First-principles data

1. triclinic Ni9Si (P-1): r2SCAN meta-GGA r.m.s. velocity on the Fermi surface 2.79 10⁵ m/s, a-axis plasma frequency 4.72 eV, b-axis plasma frequency 4.78 eV, ħω_p,c 4.53 eV
2. monoclinic Ir2Al9 (P21/c): r2SCAN meta-GGA r.m.s. velocity on the Fermi surface 5.25 10⁵ m/s, a-axis plasma frequency 3.68 eV, b-axis plasma frequency 2.42 eV, ħω_p,c 2.89 eV
3. hexagonal AcAl4 (P-6m2): r2SCAN meta-GGA r.m.s. velocity on the Fermi surface 7.49 10⁵ m/s, a-axis plasma frequency 4.86 eV, b-axis plasma frequency 4.86 eV, ħω_p,c 4.86 eV
4. cubic TaCo (Pm-3m): r2SCAN meta-GGA r.m.s. velocity on the Fermi surface 5.17 10⁵ m/s, a-axis plasma frequency 3.66 eV, b-axis plasma frequency 3.66 eV, ħω_p,c 3.66 eV